Simulation summary

Crystal, Space group, System, observed, Theory, Remark, Result
TaMo3Se7Te, No. 156, -, -, BEEF-vdW, -, electronic density of states near the Fermi level (within about 0.4 eV) 0.299 states/eV per atom
Ta2NbRh9, No. 164, -, -, r2SCAN meta-GGA, -, electronic density of states near the Fermi level (within about 0.4 eV) 0.555 states/eV per atom
Ti6Hf2NbIn3, Cmmm, -, -, GGA-PBEsol, -, "electronic density of states near the Fermi level (within about 0.4 eV) 1.261 states/eV per atom; ω_max(Γ) of the simulation cell 245.6 1/cm; energy of mixing ΔE_mix (reference states: Ti2NbIn and Ti2HfIn, both in space group P4/mmm) 3.956 meV/atom"
Rh10SnPb, C2/m, -, -, HSE06 hybrid DFT, -, electronic density of states near the Fermi level (within about 0.4 eV) 0.781 states/eV per atom
V4S5Te3, No. 156, -, -, r²SCAN+SOC, -, electronic density of states near the Fermi level (within about 0.4 eV) 0.646 states/eV per atom; maximum local spin moment 1.446 μ_B; largest orbital moment magnitude on any atom 0.042 μ_B
Pt2InF8, No. 12, (010) plane strained biaxially by +2%, -, r2SCAN meta-GGA, -, electronic density of states near the Fermi level (within about 0.4 eV) 0.211 states/eV per atom
HfZrPt2Ga4, No. 38, -, -, r2SCAN meta-GGA, -, "electronic density of states near the Fermi level (within about 0.4 eV) 0.359 states/eV per atom; ω_max(Γ) of the simulation cell 249.0 1/cm; energy of mixing ΔE_mix (reference states: ZrPtGa2 and HfPtGa2, both in space group Cmcm) -0.434 meV/atom"
Co9NiIr2, P-62m, -, -, GGA-PBEsol, -, electronic density of states near the Fermi level (within about 0.4 eV) 1.100 states/eV per atom; spin polarisation of the electronic states near the Fermi level -22.02 %; polycrystalline shear modulus in the Voigt-Reuss-Hill approximation 126.7 GPa; Young's modulus (Voigt–Reuss–Hill average) 325.7 GPa; ω_max(Γ) of the simulation cell 304.3 1/cm; maximum local spin moment 1.680 μ_B
Nb4Rh4Sn3Sb, P-43m, -, -, optB88-vdW, -, electronic density of states near the Fermi level (within about 0.4 eV) 0.909 states/eV per atom
W2AlGaS8, No. 8, under +2.25% shear between [010] and [100], -, DFT-LDA, -, electronic density of states near the Fermi level (within about 0.4 eV) 0.211 states/eV per atom; energy difference ΔE with respect to the unstrained lattice 1.479 meV/atom; σ_shear 1.211 GPa
PtMn, P4/mmm, +1.5% biaxial strain in the (110) plane, "unstrained PtMn (P4/mmm): ordered moment = 4.3 μB (for Mn, neutron diffraction)", TM, -, electronic density of states near the Fermi level (within about 0.4 eV) 0.471 states/eV per atom; maximum local spin moment 3.780 μ_B
Ga3AlN2Sb2, No. 35, -, -, HISS, -, electronic density of states near the Fermi level (within about 0.4 eV) 0.181 states/eV per atom
Rh2IrCu3, Amm2, -, -, DFT-LDA, -, electronic density of states near the Fermi level (within about 0.4 eV) 1.121 states/eV per atom
Sn2TaSe4Te2, C2/m, -, -, GGA-PBEsol, -, electronic density of states near the Fermi level (within about 0.4 eV) 0.414 states/eV per atom
La3LuLi4O4, No. 107, -, -, r²SCAN+D3(BJ), -, electronic density of states near the Fermi level (within about 0.4 eV) 0.446 states/eV per atom
TaRh, P21/m, -, -, GGA-PBEsol, -, electronic density of states near the Fermi level (within about 0.4 eV) 0.740 states/eV per atom
In5GaN6, No. 10, -, -, GGA-PBEsol, -, electronic density of states near the Fermi level (within about 0.4 eV) 0.170 states/eV per atom; polycrystalline shear modulus in the Voigt-Reuss-Hill approximation 89.12 GPa; Young's modulus (Voigt–Reuss–Hill average) 229.8 GPa; Poisson's ratio (Voigt–Reuss–Hill average) 0.289; aggregate compressional wave velocity VP 5.998 km/s; vt (polycrystal) 3.266 km/s
Lu6In3PN2, No. 12, -, -, DFT-LDA, -, electronic density of states near the Fermi level (within about 0.4 eV) 0.424 states/eV per atom
Hf3ScTi4As4, I4mm, on the lattice of Hf3ScTi4P4, -, GGA-PBEsol, -, electronic density of states near the Fermi level (within about 0.4 eV) 0.527 states/eV per atom
Be5NbO6, No. 12, -, -, r2SCAN meta-GGA, "doubtful: a missing or small moment may come from starting with too little spin, or none", electronic density of states near the Fermi level (within about 0.4 eV) 0.303 states/eV per atom
Nb2Mo3Si, No. 65, -, -, HISS, -, "electronic density of states near the Fermi level (within about 0.4 eV) 0.469 states/eV per atom; ω_max(Γ) of the simulation cell 338.0 1/cm; energy of mixing ΔE_mix (reference states: Nb5Si and Mo5Si, both in space group Cmmm) -54.58 meV/atom"
Hf2ZrIr6Pt3, No. 12, (001) plane strained biaxially by -0.75%, -, DFT-LDA, -, electronic density of states near the Fermi level (within about 0.4 eV) 0.524 states/eV per atom
Gd2Co2Si3Ge3, C2, -, -, GGA-PBEsol, -, electronic density of states near the Fermi level (within about 0.4 eV) 0.400 states/eV per atom; spin polarisation of the electronic states near the Fermi level -19.66 %; polycrystalline shear modulus in the Voigt-Reuss-Hill approximation 66.02 GPa; Young's modulus (Voigt–Reuss–Hill average) 167.3 GPa; ω_max(Γ) of the simulation cell 414.1 1/cm; maximum local spin moment 6.920 μ_B
Pd4Pt2Ge3, No. 38, -, -, HSE06 hybrid DFT, -, electronic density of states near the Fermi level (within about 0.4 eV) 0.171 states/eV per atom
InGa3Sb2As2, No. 25, -, -, DFT-LDA, -, "electronic density of states near the Fermi level (within about 0.4 eV) 0.050 states/eV per atom; energy of mixing ΔE_mix (reference states: InGa3As4 and InGa3Sb4, both in space group Pmm2) 25.99 meV/atom"
MnV3Se8, No. 164, -, -, rVV10, -, electronic density of states near the Fermi level (within about 0.4 eV) 0.639 states/eV per atom; spin polarisation of the electronic states near the Fermi level 55.16 %; polycrystalline shear modulus in the Voigt-Reuss-Hill approximation 22.04 GPa; Young's modulus (Voigt–Reuss–Hill average) 56.09 GPa; elastic stiffness coefficient c11 102.2 GPa; elastic stiffness coefficient c12 29.05 GPa
Sr3Ca3Pt3Ag2Au, No. 5, (100) plane strained biaxially by +2.4%, -, rVV10, -, electronic density of states near the Fermi level (within about 0.4 eV) 0.417 states/eV per atom
Pd3Au, No. 166, -, -, HSE06 hybrid DFT, -, electronic density of states near the Fermi level (within about 0.4 eV) 0.847 states/eV per atom
HgSiTe, No. 156, -, -, r²SCAN+rVV10, -, electronic density of states near the Fermi level (within about 0.4 eV) 0.323 states/eV per atom; ω_max(Γ) of the simulation cell 257.8 1/cm
Sc2PdPtZn, No. 8, -, -, rev-vdW-DF2, -, electronic density of states near the Fermi level (within about 0.4 eV) 0.671 states/eV per atom
L11 CuNi, -, -, -, r²SCAN+rVV10, doubtful, electronic density of states near the Fermi level (within about 0.4 eV) 0.941 states/eV per atom; spin polarisation of the electronic states near the Fermi level -40.94 %; maximum local spin moment 0.332 μ_B
BaMgAu2Zn, No. 22, -, -, HSE06 hybrid DFT, -, electronic density of states near the Fermi level (within about 0.4 eV) 0.398 states/eV per atom